Simulation summary

crystal	symmetry	theory	remark	heat of formation [eV/atom]	experimental value
Mg4LaAg	No. 123	AM05	-	-0.11	-
ZrIrAuZn	No. 119	HSE06	-	-0.59	-
CsYIn2BrCl5	No. 1	PBEsol	-	-1.65	-
LaMg	No. 74	LAK	doubtful: it includes the strain energy of another functional's geometry	-0.11	LaMg (β-brass type, Pm-3m): formation enthalpy = -24.3 kJ/mol (292 K)
InGaAl2Sb3As	No. 8	r2SCAN	-	-0.02	-
Mg7In	No. 187	BEEF-vdW	-	-0.02	-
FeCo3Sn8	No. 89	PBEsol	-	-0.11	-
Hf2Nb2CN	No. 65	PET-OMAD-S (machine-learned potential)	-	-0.90	-
ordered Sb2Se0.5Te2.5	No. 12	r2SCAN+SOC	doubtful: it includes the strain energy of another functional's geometry	-0.08	-
CSi5	I-4m2	PET-OMAD-S (machine-learned potential)	-	0.19	-
WMoS2Se2	No. 187	SevenNet-l3i5 (machine-learned potential)	doubtful: it includes the strain energy of another functional's geometry	-0.74	-
Ti4WRu3	No. 139	HSE06	doubtful: it includes the strain energy of another functional's geometry	-0.67	-
Ru2PtAl3	No. 65	LDA	doubtful: it includes the strain energy of another functional's geometry	-0.88	-
CaMgAu2	No. 123	PBEsol	-	-0.67	-
Rb2TlPO4	Imm2	LDA	-	-2.14	-
CsNaZn2P2	No. 164	PET-OMat-S (machine-learned potential)	-	-0.43	-